Calculated properties

formula  method  result
NbAl3 on Si(111)  r2SCAN  specific interface energy γ_i 1.29 J/m²
Ge2Sb2Te5(0001) [P-3m1] with an AgTcO4(001) [I4_1/a] overlayer  r²SCAN+rVV10 with HSE06 band edges  valence band offset ΔE_v (positive if lower in the substrate) -2.25 eV; conduction band offset ΔE_c (positive if lower in the substrate) -0.07 eV